Computed values

gaseous BiH2(NMe2) was studied in PBE0-D3(BJ), where its shortest Bi-H bond in the coordination sphere of the central atom equals 1.789 Å, its upper end of the range of central Bi to ligand H distances equals 1.809 Å, its d(Bi-N), centre to ligand equals 2.143 Å, its intrinsic atomic orbital charge on the central Bi equals 0.58 e and its Bader partial charge on the Bi centre equals 1.06 e.